| compound | symmetry | system | functional | remark | result |
|---|---|---|---|---|---|
| bare Co(0001) | - | surface Co atom (bonded to 9 Co, and to C of the adsorbate; 0.1 Å above the adsorbate-free surface's top heavy atom; one of 2 alike) beside intact adsorbed aniline, coverage 1.19 per nm² | r²SCAN ΔSCF on r²SCAN+rVV10 geometries | its lab check passed, but had no case like this; its calibration, in a metal, may not carry over; about the mean of a spin-split line | Co 2p3/2 BE (vs. EF, one-point calibration to experiment) 778.34 eV |
| an isolated pair of neutral Ne and Ru atoms | - | lowest electronic state found, the interaction energy over the bare nuclei's repulsion | scalar-relativistic r²SCAN | not checked against measurements | V(r)/[Z₁Z₂e²/(4πε₀r)] at a separation of 1.1 Å 0.00775; V(r)/[Z₁Z₂e²/(4πε₀r)] at a separation of 1.2 Å 0.00547; V(r)/[Z₁Z₂e²/(4πε₀r)] at a separation of 1.3 Å 0.00385; V(r)/[Z₁Z₂e²/(4πε₀r)] at a separation of 1.4 Å 0.00272; V(r)/[Z₁Z₂e²/(4πε₀r)] at a separation of 1.5 Å 0.00190; V(r)/[Z₁Z₂e²/(4πε₀r)] at a separation of 1.6 Å 0.00135 |
| amorphous In-Ga mixed oxide with a molar In-to-Ga ratio of 1:1 | - | O atom (bonded to 1 In and 2 Ga; 2.74 Å from the defect) (the higher in coupling of 2 such) at an O vacancy (charge 0; the missing O was bonded to 1 In and 2 Ga; nearest metals Ga at 1.5 Å, Ga at 1.6 Å, In at 2.3 Å, In at 3.5 Å and Ga at 3.6 Å) | r²SCAN | such values missed their lab check; a learned potential made the glass; includes a lasting rearrangement of the glass | ¹⁷O NMR quadrupolar coupling parameter C_Q 5.79 MHz; asymmetry ηQ of the quadrupole coupling tensor 0.48 |
| appearance of Mg⁺ from gas-phase MgF under electron impact (co-products: F + 2 e⁻) | - | - | PBE0-D3(BJ)//ωB97X-D3(BJ) | not checked against measurements | thermochemical threshold at 0 K 11.98 eV |
| Cu(111) surface with an adatom | - | reaction Cu(tfac)2* → Cu(tfac)2(g) (tfac = trifluoroacetylacetonate) at the added Cu atom (originally bonded to 3 Cu), 1.37 nm² cell | r²SCAN+rVV10 | not checked against measurements; a state may be metastable; crowded by its periodic images | etch product desorption energy 1.88 eV |
| gas-phase reaction TiCp2Me2 → TiCpMe2 + Cp | - | - | a collision-limit estimate on ωB97M(2)//PBE0-D3(BJ) | not checked against measurements | upper-bound log10 k(p→∞) at 200 °C, with k in s⁻¹ -15.7; upper-bound log10 k(p→∞) at 300 °C, with k in s⁻¹ -9.1; upper-bound log10 k(p→∞) at 400 °C, with k in s⁻¹ -4.5 |
| dehydrated a-SiO2 (1.4 free OH nm⁻², strained and exposed Si) | - | reaction Si2H6 → SiH2(SiH3)* + H* (opening one of the surface's Si-O bonds), 1.45 nm² cell | ωB97M-V//r²SCAN+rVV10 with a CCSD(T) cluster correction | r2SCAN+rVV10 missed its lab check on barriers; one patch of a glass that a learned potential made; the slab has a lower form | saddle-point energy relative to the isolated reactants -0.08 eV |
| EtSH adsorbed on bare CoSi2(111), ending in a Si-Co-Si trilayer | - | coverage 0.91 per nm², intact | r²SCAN+rVV10 | - | shortest S-Co bond length between adsorbate and surface 2.23 angstrom; maximum change in S–C bond length upon adsorption 0.021 angstrom; maximum change in S–H bond length upon adsorption 0.014 angstrom |
| vacuum-separated HfO2 (011) slab containing 8 cation planes and constructed from the non-centrosymmetric orthorhombic structure (space group Pca2_1) | - | polar axis c, with 1 × (O replaced by 2 Cl) on each face per 37 Å² cell | one-shot HSE06 on r²SCAN+rVV10 orbitals and geometries | not checked against measurements; it may have no barrier to the lower form; only metastable; the k-mesh can miss a band edge | ionisation energy of the positively polarised face 7.63 eV; IP (P⁻ surface) 9.01 eV; χ (P⁺ surface) 3.29 eV; electron affinity of the negative polar surface 4.68 eV; computed bandgap energy (counting any surface states) 4.3 eV |
| amorphous multicomponent oxide with In, Ga and Zn cations in a mole ratio of 5:1:3 | - | O atom (bonded to 4 In; 3.70 Å from the defect) at interstitial H (charge +1; as a hydroxyl; nearest metals Zn at 2.4 Å, In at 2.6 Å, Ga at 2.6 Å, In at 2.8 Å and In at 3.1 Å) | HSE06 on r²SCAN geometries | such values missed their lab check; a learned potential made the glass | ¹⁷O NMR quadrupolar coupling parameter C_Q -0.54 MHz |
| gas-phase ion-pair formation e⁻ + SnMe3(OAc) → SnMe2(OAc)⁺ + CH3⁻ + e⁻ | - | - | r²SCAN-D4//ωB97X-D3(BJ) | not checked against measurements | thermochemical threshold at 0 K 8.72 eV |
| gaseous SbCl2(NMe2)⁺ | - | doublet, cation of: dichloro(dimethylamido)antimony | ωB97X-D3(BJ) | - | zero-point energy correction 2.269 eV |
| CuCl adsorbate on the Al termination of θ-CuAl2(001) with an existing chlorine adlayer of 8.2 atoms nm⁻² | - | 1.46 nm² cell | rev-vdW-DF2 | the surface itself rearranges; an adsorbed state may be short-lived; it may split as it lands | adsorption-induced work function shift Δφ 0.09 eV; highest-frequency harmonic mode of the adsorbate 384 cm⁻¹ |
| clean (110) surface of rutile-phase TiO2 following HBr adsorption to a coverage of 5.2 molecules/nm² | - | reaction HBr(g) → HBr(surface, split or whole), 1.15 nm² cell | HSE06//r²SCAN+rVV10 | not checked against measurements; its electronic state is in doubt; sensitive to the slab's thickness | mean differential reaction energy over the range from zero to this coverage -0.46 eV; average reaction energy from 3.5 per nm² to this coverage 0.58 eV |
| initially clean Al(110) after adsorption of 4.4 F atoms per nm² | - | removal of one surface atom as AlF3(g), 0.90 nm² cell | r²SCAN+rVV10 | not checked against measurements; a rebuilt layer, which a real surface needn't reach; an upper bound | energy cost of removal at the easiest site found, with any ligands abstracted from the surface 2.30 eV |
| amorphous MoO3 with 4.1 OH per nm² (a model of molybdenum's native oxide) | - | reaction O-H* + HfCp(OMe)3 → O-Hf(C5H5)(OMe)2* + MeOH (HfCp(OMe)3 = (cyclopentadienyl)trimethoxohafnium), 1.46 nm² cell | rev-vdW-DF2//r²SCAN+rVV10 | r2SCAN+rVV10 missed its lab check on barriers; from a constrained structure, not a true saddle; includes a rearrangement of the surface; one patch of a glass that a learned potential made | activation barrier from the adsorbed state 0.91 eV |
| Sc-substituted rutile TiO2 (16-f.u. supercell, 2 Sc_Ti, 1 oxygen vacancy) | - | lowest arrangement found, stress-free, space group P1, the ideal rutile cell's axes a ≤ b, single domain at 0 K and fixed strain | PBEsol | the same calculation in r2SCAN+rVV10 missed its lab check; the rutile cell can't hold a distortion that may lower it; the cell is polar, so this may be a frozen ferroelectric's response; undoped rutile TiO2 comes out much too soft | relative permittivity εr in the c direction from the D–E chord between ±1 MV/cm 252; induced polarization at 1 MV/cm in the stiffer direction along the c axis 18.37 μC/cm2; stored energy density at 1 MV/cm along c (stiffer field polarity) 8.04 J/cm³; field-induced polarisation along c at 1 MV/cm, softer sense 26.14 μC/cm2; energy storage density at 1 MV/cm in the softer direction along the c axis 10.46 J/cm³ |
| H interstitial in amorphous InGaZnO4 (cooling rate 3 K/ps) | - | 168-atom sample no. 3 | r²SCAN | a learned potential made the glass; not checked against measurements; the RPA puts such levels lower in energy | energy below the CB edge at which the formation energies of the most stable +1 site and the most stable -1 site cross (hydride only for charge -1) -1.07 eV |
| splitting of chemisorbed SiFCH3 into adsorbed SiCH3 and a fluorine adatom on Si-terminated MoSi2(112) with the tetragonal structure | - | - | harmonic transition-state theory on optB88-vdW//rev-vdW-DF2 | the same calculation in rev-vdW-DF2 missed its lab check on barriers; the surface itself rearranges; a lower minimum than the products' lies just after the saddle | log10 of the reverse rate constant in s⁻¹ at 300 °C, per site at unit coverages 4.4 |
| polar orthorhombic (Pca21) Hf0.5Zr0.5O2 with Gd on 6.25% of the cation sites and compensating vacancies on 1.56% of the O sites | - | (111) film at +1% biaxial strain, one quasi-random Hf15Zr15Gd2O63 cell | PBEsol | not checked against measurements; 4f levels left out | computed bandgap energy (counting any defect levels) 3.4 eV |
| Si(111), with one H on each top Si atom | - | etch step (*Si)3SiBr + HF(g) → (*Si)2SiBrF + *SiH (HF breaking the Si-Si back bond), 1.15 nm² cell | HSE06-D3(BJ)//r²SCAN+rVV10 | not checked against measurements; other bonds change too | energy of the product state with respect to the non-interacting reactants 0.05 eV |
| reaction BCl(OH2)(g) + e⁻ → B(OH2)⁺(g) + Cl(g) + 2e⁻ | - | - | CCSD(T)//ωB97X-D3(BJ) | not checked against measurements | thermochemical threshold at 0 K 11.32 eV |
| RuTiP | P-62m, no. 189 | r2SCAN structure | r²SCAN | - | ρ₀λ product along a (constant mean free path approximation) 27.2 ×10⁻¹⁶ Ω m²; ρ₀λ product along c (constant mean free path approximation) 7.76 ×10⁻¹⁶ Ω m²; resistivity × mean free path (constant MFP, based on direction-averaged conductivity) 14.8 ×10⁻¹⁶ Ω m² |
| Zr-substituted InGaZnO4 (R3m, 25% of the Ga sublattice, 3.1×10²¹ cm⁻³) | - | crystal with Ga and Zn in separate layers, periodic array of neutral dopants, at the undoped r2SCAN lattice, no spin-orbit coupling | HSE06 on r²SCAN geometries | not checked against measurements | centroid of the Zr d resonance in the conduction band with respect to the VBM 6.42 eV; conduction-band Zr d-level bottom (VBM set to zero) 5.95 eV; highest energy of the Zr d manifold in the CB relative to the VB edge 6.76 eV; occupied fraction of the conduction-band zirconium d level 0.0 %; Zr-projected weight of the Zr d resonance in the conduction band 59 % |